We ran r2SCAN+rVV10//rev-vdW-DF2 on AlH(CH3)2* dissociation to AlH(CH3)* and CH3* on Al–Ir-terminated IrAl(110) with an adlayer of 3.9 Al atoms nm⁻² (lateral cell area: 1.02 nm²) (remark: the same calculation in rev-vdW-DF2 missed its lab check on clean surfaces' barriers; the clean surface was searched harder than the layer; the saddle is mainly another motion than the bond's breaking) and found that its difference in gas-referenced transition-state energy between the covered and clean surfaces (covered − clean) is 1.47 eV.